Simulation summary

Co₂Fe₃Sb(PO₄)₆ (P1, #1) by r²SCAN+U => C45 -2.3 GPa, C46 0.5 GPa, C56 5.7 GPa
CsLiMnSe₂ (I-4m2, #119) by r²SCAN+rVV10 => separation of the two highest valence bands in the VBM spin channel 0.46 eV
YNiCu₂Zn (Imm2, #44) by r²SCAN => electron occupation of the 4d subshell per yttrium atom 2.3, occupied Y 4d band centre relative to EF -2.48 eV, electron occupation of the 3d subshell per nickel atom 9.0, occupied Ni 3d band centre relative to EF -1.79 eV, electron occupation of the 3d subshell per copper atom 9.8, occupied Cu 3d band centre relative to EF -3.24 eV
PbPuF₆ (R-3m, #166) by r²SCAN+U => average partial charge on lead by Bader partitioning 1.69 e, average partial charge on plutonium by Bader partitioning 2.77 e, average partial charge on fluorine by Bader partitioning -0.74 e